| compound | theory | remark | d(Hf–N) at the transition state for the bond being cleaved [Å] | ν_imag of the transition state (magnitude, slab frozen) [cm-1] | net Bader charge on the adsorbate in the activated complex [e] | E_ZPE(TS) − E_ZPE(IS) [eV] |
|---|---|---|---|---|---|---|
| reaction Hf(MeCp)2N* → Hf(MeCp)2* + N* on Hf/N-terminated HfN(100) | rev-vdW-DF2 | the barrier may be far too high, as the path may not begin at the reactant's lowest pose | 3.15 | 33 | -1.24 | 0.07 |